DFT results

Within WC, Al₃Ga₃As₄Sb₂ (Cm) is found to have a hole mass (harmonic mean over directions) of 0.123 m_e.